Simulation summary

With G0W0 with spin-orbit coupling, we obtain for tetragonal LuSbO4 in I41/a a computed VBM–CBM gap of 4.7 eV. With HSE06 hybrid DFT, we obtain for Li2MgS2 in P42/nmc a computed VBM–CBM gap of 4.4 eV. With HSEsol, we obtain for tetragonal SnHgK2Te4 in I-42m a magnetic moment of 0.0 μ_B/atom. With r2SCAN meta-GGA, we obtain for hexagonal close-packed lead a magnetic moment of 0.0 μ_B/atom. With r2SCAN meta-GGA, we obtain for tetragonal Re2Ti2SrBa3O12 in I-42d a magnetic moment of 0.0 μ_B/atom. Calculations on monoclinic CaSe7O15 in Pm with r²SCAN+rVV10 yield a magnetic moment of 0.0 μ_B/atom. With r2SCAN meta-GGA, we obtain for tetragonal PbNa2P4O12 in P4/nbm a ΔH_f of -2.3 eV per atom. Calculations on orthorhombic lead selenite in Pnma with DFT (PBE) yield a crystal density of 6.43 g/cm3, an energy above the lowest-energy combination of other phases of 9 meV/atom and an E_coh of 4.00 eV per atom. In the lab, PbSeO3 (monoclinic, P21/m) shows a density of 7 g/cm³ (298 K). Calculations on monoclinic Cd3HgSe2I4 in Pm with HSE06 hybrid DFT yield a computed VBM–CBM gap of 2.8 eV. Calculations on tetragonal MnThSiC in P4/nmm with r2SCAN meta-GGA yield a computed VBM–CBM gap of 0.0 eV. With r²SCAN+rVV10, we obtain for orthorhombic NiK2Te2 in Immm a ΔH_f of -0.8 eV per atom. Calculations on orthorhombic HgAuCs in Pnma with r2SCAN meta-GGA yield a magnetic moment of 0.0 μ_B/atom.